Na$_{2}$AgCuSe$_{2}$ (P$\bar{6}$m2) / PBEsol / elastic constant C44 12.01 GPa / Poisson's ratio (Hill average) 0.313 / longitudinal speed of sound in a polycrystal 3.523 km/s / transverse speed of sound in a polycrystal 1.837 km/s / elastic Debye temperature 221.4 K
AgZnScSe$_{3}$ (Cm) / OFR2 / theoretical smallest direct gap 1.467 eV
Ti$_{3}$Nb$_{2}$AlRu$_{6}$ (C2/m) / WC / density of states within about 0.4 eV of the Fermi level 0.503 states/eV per atom
HgMg$_{3}$Se$_{3}$Te (P3m1), biaxial ε$_{∥}$ = +2.4%, (11$\bar{2}$0) plane / SOGGA / lowest optical phonon at the zone centre (negative if imaginary) 21.88 cm⁻¹